Simulation summary

Crystal; System; Functional; Remark; log10 of the site-normalised net rate (s⁻¹) at 150 °C, parallel reactions not considered; log10 of the site-normalised net rate (s⁻¹) at 250 °C, parallel reactions not considered; log10 of the site-normalised net rate (s⁻¹) at 350 °C, parallel reactions not considered; log10 of the site-normalised net rate (s⁻¹) at 450 °C, parallel reactions not considered
amorphous SiO2 with 4.1 OH per nm²; reaction Mo(cht)(CO)3 → Mo(cht)(CO)2* + CO (Mo(cht)(CO)3 = tricarbonyl(cycloheptatriene)molybdenum), 1.45 nm² cell, gas at 10 Pa; transition-state theory on r2SCAN+rVV10; "this method missed its lab check on sticking probabilities; one patch of a glass that a learned potential made; the slab has a lower form"; -10.0; -8.3; -7.2; -6.3